First-principles data

α-cristobalite SiO2(101) slab bearing 4.9 single silanols (≡Si-OH) per square nanometer of surface, band of the symmetric Sn-N stretch of N bonded to two C and Sn (mixed with the skeletal bend at N bonded to two C and Sn; one mode per cell) at the reacting site after the step O-SiMe3* + Sn(NMe2)4 → O-Sn(NMe2)3* + SiMe3(NMe2) (earlier: SiMe3(NMe2) binds at O-H and loses NMe2 as HNMe2), 1.6 nm² cell
functional: r2SCAN+rVV10
remark: the product may have lower forms
mean internuclear distance r of the bonds taking part in the stretch: 2.049 Å
Cartesian IFC between the bonded atoms in the bond direction: 12.9 eV/Å²
share of the assigned vibration in the band: 45 %

p(2×2)-O on Ru(0001) at a quarter monolayer in hcp hollows, band of the Zn-C stretch of CH2 bonded to C and Zn (one mode per cell) at the reacting site after the step ZnEt2 → ZnEt* + Et*, 1.0 nm² cell
functional: rev-vdW-DF2
remark: the product may have lower forms
mean internuclear distance r of the bonds taking part in the stretch: 1.965 Å

NH2/NH-terminated β-Si3N4(0001) (6.0 NH2 nm⁻², 6.0 NH nm⁻²), band of the symmetric N-H stretch of weakly hydrogen-bonded NH2 bonded to Si (one mode per cell) at the reacting site after the step N-H* + RuCp2 → N-Ru(C5H5)* + CpH, 1.5 nm² cell
functional: rev-vdW-DF2
remark: the product may have lower forms
mean internuclear distance r of the bonds taking part in the stretch: 1.023 Å

amorphous InGaZnO4 with 6.9 OH/nm², band of the Mo-O stretch of O bonded to Mo (the lower in wavenumber of 2 such; one mode per cell) at the reacting site after the step O-H* + O-MoO2Cl* → (O)2MoO2* + HCl (earlier: MoO2Cl2 binds at O-H and loses Cl as HCl), 1.2 nm² cell
functional: PBEsol
remark: one small patch, and a learned potential made the glass; the product may have lower forms
mean internuclear distance r of the bonds taking part in the stretch: 1.735 Å

bare Ir(111), band of the Zn-C stretch of CH2 bonded to C and Zn (one mode per cell) at the reacting site after the step ZnEt2 → ZnEt* + Et*, 1.0 nm² cell
functional: PBEsol
remark: the product may have lower forms
mean internuclear distance r of the bonds taking part in the stretch: 1.950 Å

hydroxylated monoclinic HfO2(-111), with 2.3 terminal OH and 2.3 bridging OH per nm², band of the antisymmetric Hf-O stretch of O bonded to three Hf and Mo (mixed with the Mo-O stretch of O bonded to three Hf and Mo; the highest in wavenumber of 3 such; one mode per cell) at the reacting site after the step O-MoF5* + H2O → O-MoF4(OH)* + HF (earlier: MoF6 binds at O-H and loses F as HF), 1.3 nm² cell
functional: PBEsol
remark: other bonds also changed, which the equation doesn't show; the product may have lower forms
mean internuclear distance r of the bonds taking part in the stretch: 2.274 Å

clean 2×1-reconstructed Si(001) surface, band of the As-H stretch of AsH2 bonded to Si (the lower in wavenumber of 2 such; one mode per cell) at the reacting site after the step AsH3(g) → AsH2* + H* (at the two atoms of one dimer (bare Si and bare Sn)), 2.4 nm² cell
functional: r2SCAN+rVV10
remark: the product may have lower forms
mean internuclear distance r of the bonds taking part in the stretch: 1.530 Å
Cartesian IFC between the bonded atoms in the bond direction: 15.6 eV/Å²